Q: What does RPBE + dilute-defect thermodynamics with r2SCAN vibrations give for a Co-on-Si antisite (Co_{Si}) in cubic cobalt disilicide (CoSi2) (No. 225) (remark: not checked against measurements; the vibrations may not be converged with the k-points)?
A: The log10 of the equilibrium defect concentration per lattice site at 400 °C in the stoichiometric crystal is -16.8, the lg c_d at thermal equilibrium, 400 °C, +0.2 at.% Co off stoichiometry, c_d per lattice site is -11.2 and the lg c_d at thermal equilibrium, 400 °C, +0.2 at.% Si off stoichiometry, c_d per lattice site is -20.8.

Q: What does HSE06 (relaxed in HSE06) give for interstitial oxygen in amorphous indium gallium oxide (In:Ga = 3:1) (at the position where it settles into a peroxide moiety at charge 0, one O bridging In atoms at 2.12 and 2.24 Å, the other bridging In atoms at 2.20 and 2.28 Å) (remark: a learned potential made the glass; not checked against measurements, and a related check on crystals missed; one site in one model)?
A: The effective Hubbard correlation energy U of the defect is -0.80 eV.

Task: estimate the r2SCAN+rVV10 result for one CO molecule in SiN:H (amorphous, H content 20 at.%, model Si44N62H26) (energetically preferred site in one glass model, centered 2.07 Å from the nearest atom of the unperturbed network, closest approach C–H at 2.00 Å) (remark: not checked against measurements; the glass is a bond-switching model; for the intact gas, which may also react with the glass).
Answer: binding energy of the dissolved species in the host (free gas as zero, negative if bound) 0.20 eV and ZPE correction to E_sol 0.05 eV

Task: estimate the ωB97M-V/SMD//B3LYP-D4 result for the third transition state in the aqueous cleavage of the Si-O bond of SiF3-OGe(OH)3 (a cluster model of SiGe's oxide) by F⁻ (3 further explicit waters, etchant at 1 mol/L, associative path; at this point: 3 H transfers).
Answer: Si–O(leaving group) Wiberg bond index 0.50, partial charge on the central Si from IAO population analysis 1.95 e and partial charge on the leaving oxygen from intrinsic atomic orbital analysis -0.95 e

Q: What does r²SCAN give for a free-standing (10-10) nanofilm (thickness 1.17 nm) of hexagonal ruthenium (Ru) (No. 194) (atomic layers: 10, termination: Ru on both faces, cut 0.78 Å above the adjacent layer, top-face adsorbate: ordered N, 8.7 at./nm², temperature: 300 K, transport direction: [0001]) (remark: not checked against measurements; magnetic here, unlike the bulk, perhaps spuriously; functionals differ widely on its moments)?
A: The Sharvin conductance per width G_Sh/W at a Fermi-level offset of -0.2 eV is 11.8 G₀/nm, the Sharvin conductance per width G_Sh/W at a Fermi-level offset of -0.1 eV is 11.9 G₀/nm, the Sharvin conductance per width G_Sh/W at a Fermi-level offset of +0.1 eV is 13.6 G₀/nm and the Sharvin conductance per width G_Sh/W at a Fermi-level offset of +0.2 eV is 13.6 G₀/nm.

Task: estimate the unimolecular rate theory on ωB97M(2)//PBE0-D3(BJ) result for gaseous Al(C2H5)3 (10 Pa diluted in 100 Pa N2) (remark: the same calculation in ωB97M-V missed its lab check on main-group rates).
Answer: common logarithm of the total one-step unimolecular decomposition rate constant, in s⁻¹, at 100 °C -6.0, common logarithm of the total one-step unimolecular decomposition rate constant, in s⁻¹, at 200 °C -2.0, common logarithm of the total one-step unimolecular decomposition rate constant, in s⁻¹, at 300 °C 0.6, common logarithm of the total one-step unimolecular decomposition rate constant, in s⁻¹, at 400 °C 2.4 and T_dec (total one-step unimolecular decomposition rate = 0.01 s⁻¹) 200 °C

Q: What does r2SCAN + Boltzmann transport with a constant mean free path give for WC-type niobium nitride (No. 187) (structure optimized with r2SCAN) (remark: this method missed its lab check)?
A: The apparent carrier concentration from the magnitude of the mean Hall coefficient at 295 K is 0.133 ×10²² cm⁻³ and the μ_Hall/ℓ (T = 295 K, MFP ℓ in nm) is 5.31 cm²/(V s).

Task: estimate the HSE result for wurtzite AlN co-doped with Ca (8.33% of cation sites) and V (4.17% of cation sites) (0 GPa, Al42Ca4V2N48 quasirandom supercell, single configuration, one polar domain) (remark: the same calculation in r2SCAN+rVV10 missed its lab check).
Answer: piezoelectric strain constant d33 7.4 pm/V, piezoelectric strain constant d31 -2.9 pm/V, piezoelectric strain constant d15 -2.9 pm/V and d33,f (clamped film, along c) 5.14 pm/V

Task: estimate the r2SCAN+rVV10 result for one HCl molecule in carbon-doped oxide (SiCOH) with two CH3 for every three Si (amorphous Si27C18O45H54 model) (energetically preferred site in one glass model, centered 3.13 Å from the nearest atom of the unperturbed network, closest approach H–O at 1.93 Å) (remark: not checked against measurements; the glass is a bond-switching model).
Answer: binding energy of the dissolved species in the host (free gas as zero, negative if bound) -0.44 eV and ZPE correction to E_sol 0.05 eV

Task: estimate the transition-state theory on r2SCAN+rVV10 result for the reaction B-C + HF → B-F + H-C of one molecule with one B-C bond in a-SiBCN containing 8 at.% H (Si28B24N54C8H10 cell) (attack on B (linked to 2 N, 1 C) with C leaving (linked to 1 B, 3 Si, at 102°/110°/132° to the breaking bond), for one representative linkage of 1.61 Å) (remark: not checked against measurements; the glass is a bond-switching model; this glass's gap and easiest reactions may be those of defects; may be several orders of magnitude too high; no tunnelling or back reaction).
Answer: decadic logarithm of the rate coefficient in s⁻¹ for a molecule in the site neighbouring the bond at 25 °C -19.5 and log10 per-bond rate (s⁻¹, equilibrated with 1 bar of gas, 25 °C) -19.5

Task: estimate the scalar-relativistic ωB97M-V result for an isolated pair of neutral Sc and Bi atoms (lowest electronic state found, classical scattering by the repulsive part of the potential, by centre-of-mass energy) (remark: not checked against measurements).
Answer: momentum transfer cross-section σ_mt at a collision energy of 100 eV 5.16 Å², momentum transfer cross-section σ_mt at a collision energy of 300 eV 3.11 Å², momentum transfer cross-section σ_mt at a collision energy of 1000 eV 1.65 Å² and momentum transfer cross-section σ_mt at a collision energy of 3000 eV 0.864 Å²

Q: What does r²SCAN give for a Zn atom (bonded to 4 O; 3.96 Å from the defect) at interstitial H (charge -1; as H on metal; nearest metals Zn at 1.7 Å, In at 1.8 Å, Zn at 2.6 Å, Zn at 3.1 Å and Ga at 3.2 Å) in amorphous In-Ga-Zn oxide (In:Ga:Zn = 5:1:3) (remark: such values missed their lab check; a learned potential made the glass; usually not the lowest form at this charge)?
A: The ⁶⁷Zn C_Q is 43.7 MHz and the EFG asymmetry parameter η is 0.62.

Task: estimate the r²SCAN result for Ru migration by the vacancy mechanism in Ti2AlC (P63/mmc) (on Al's site, paired with a vacancy of Al) (remark: this method missed its lab check; a lower path may be missing; diffusion in real samples may be far faster).
Answer: Q with thermal equilibrium vacancies (relative to bulk Al) 3.64 eV

Task: estimate the ωB97X-D3(BJ) result for the transition state of the gas-phase reaction CH3CH2SH + Si(O)(OSiH3)3 → CH2CH2SH + Si(OH)(OSiH3)3 (doublet path; second reactant: a molecular model of a non-bridging oxygen, which is an Si-O radical; surface modeled: silica).
Answer: distance between the C and H atoms of the bond being broken 1.17 Å, bond order (Mayer) of the C–H bond undergoing cleavage 0.80, forming O–H bond length 1.47 Å and Mayer bond order of the forming O-H bond 0.20

Q: What does r²SCAN give for polar o-Hf0.5Zr0.5O2 with 12.5% of the cations replaced by Y and 3.12% of the O sites left vacant as compensation ((111) thin film under 0% biaxial strain, one quasirandom Hf14Zr14Y4O62 supercell) (remark: not checked against measurements)?
A: The lattice constant a is 5.264 Å, the b is 5.099 Å and the lattice parameter c is 5.147 Å.

Task: estimate the binary-encounter-Bethe (BEB) theory on Hartree-Fock orbitals with an ωB97M-V threshold result for gaseous SeH(iPr) (name: hydrido(isopropyl)selenium) (remark: not checked against measurements).
Answer: total electron ionization cross section at 70 eV 12.6 Å², total electron ionization cross section at 100 eV 12.1 Å², total electron ionization cross section at 200 eV 9.28 Å², total electron ionization cross section at 500 eV 5.31 Å² and total electron ionization cross section at 1000 eV 3.18 Å²

Q: What does ωB97M-V//ωB97X-D3(BJ) give for H atom loss from gaseous Nb(O)H to form NbO (remark: not checked against measurements)?
A: The BDE at 0 K is 2.78 eV.

Q: What does r2SCAN + transition-state theory with a kT/h prefactor give for a Si dangling bond (backed by three Si, a centre of the Pb family) near the interface of SiO2/Si0.75Ge0.25(110) interface with the Si0.75Ge0.25 strained to Si (0.9 Å into the Si0.75Ge0.25 from interface 1, total charge 0, reaction: Si• + HF → Si-F + H) (remark: one path at one site in one model; the released atom ends up bonded, not free; not checked against measurements)?
A: The log₁₀ of the forward reaction rate (s⁻¹) including zero-point energy at 125 °C is 2.9, the log₁₀ of the forward reaction rate (s⁻¹) including zero-point energy at 400 °C is 7.2, the log10(k_rev/s⁻¹) with zero-point energy correction at 125 °C is -1.1 and the log10(k_rev/s⁻¹) with zero-point energy correction at 400 °C is 4.8.

Q: What does transition-state theory on r2SCAN+rVV10 give for tetrakis(dimethylamido)zirconium adsorbed on a full inhibitor layer of (dimethylamino)trimethylsilane (bound by SiMe3(NMe2) + H* → SiC3H9* + C2H7N; 2.8 per nm²), less one molecule per cell, on a-SiO2 slab with 4.1 surface OH per nm² (simulation cell cross-section 1.45 nm²) (remark: not checked against measurements; one patch of a glass that a learned potential made; the slab has a lower form; with estimated vibrations)?
A: The Arrhenius E_des for intact molecular desorption at 250 °C is 0.66 eV, the log10(A_des / s⁻¹) for molecular desorption at 250 °C is 19.0, the log10 of the rate coefficient for molecular desorption in s⁻¹ at 150 °C is 11.1 and the log10 of the rate coefficient for molecular desorption in s⁻¹ at 250 °C is 12.6.

Task: estimate the ωB97M-V//ωB97X-D3(BJ) result for the reaction CF3OCHF2(g) + e⁻ → CF3OCF2⁻(g) + H(g) (parent molecule: difluoromethyl trifluoromethyl ether) (remark: not checked against measurements).
Answer: thermochemical threshold at 0 K 2.15 eV

Q: What does r²SCAN give for substitutional N on the O site (N_{O}) in monoclinic HZO (HfZrO4) (No. 7) (ferroelectric orthorhombic phase with alternating (001) planes of Hf and Zr, q = +3, at the O site neighboring 2 Zr at 2.04–2.16 Å and 1 Hf at 2.13 Å) (remark: such values missed their lab check)?
A: The O 1s binding energy shift relative to defect-free bulk in the initial-state approximation (single atom 3.1 Å from the defect centre) is 0.46 eV, the initial-state O 1s BE shift vs. pristine bulk (one atom at 3.2 Å from the defect center, lower-valued of 2 distinct environments there) is 0.46 eV, the initial-state O 1s core-level binding energy shift relative to the pristine crystal for an atom 3.2 Å from the defect center (higher value of 2 inequivalent site types at that distance) is 0.65 eV, the O 1s binding energy shift relative to defect-free bulk in the initial-state approximation (single atom 3.7 Å from the defect centre) is 0.44 eV, the O 1s binding energy shift relative to defect-free bulk in the initial-state approximation (single atom 3.8 Å from the defect centre) is 0.65 eV and the O 1s binding energy shift relative to defect-free bulk in the initial-state approximation (single atom 4.1 Å from the defect centre) is 0.67 eV.

Q: What does PBEsol ΔSCF on r2SCAN+rVV10 geometries give for a surface Si atom (bonded to 3 Si, and to N of the adsorbate; 0.3 Å below the adsorbate-free surface's top heavy atom) beside reacted SiH(NMe2)3 (split into C4H13N2Si (on Si) and C2H6N (on Si)) on bare Si(100), with buckled dimers (p(2×2)) (coverage 0.85 per nm²) (remark: its lab check passed, but had no case like this; other products may be lower)?
A: The E_B(Si 2p3/2) (adsorbate-free surface E_vac = 0, calibrated to one experimental line) is 104.81 eV and the Si 2p3/2 BE shift from the substrate signal is 0.47 eV.

Q: What does r²SCAN give for an O atom (bonded to 3 Ga; 3.52 Å from the defect) at an O vacancy holding one H (charge +1; as H on metal; the missing O was bonded to 3 Ga; nearest metals Ga at 1.8 Å, Ga at 2.0 Å, Ga at 2.9 Å, Ga at 3.0 Å and Ga at 3.4 Å) in a-Ga2O3 (remark: such values missed their lab check; a learned potential made the glass)?
A: The ¹⁷O quadrupole coupling C_Q (eQV_zz/h) is 4.44 MHz and the EFG asymmetry parameter η is 0.19.

Q: What does HSE give for interstitial Zn in wurtzite CdS (P63mc) (remark: a lower state may be missing; a charge may not be stable; this method missed its lab check on levels)?
A: The spectral width of the emission at T = 300 K (h⁺ capture, initial q = +1) is 0.48 eV.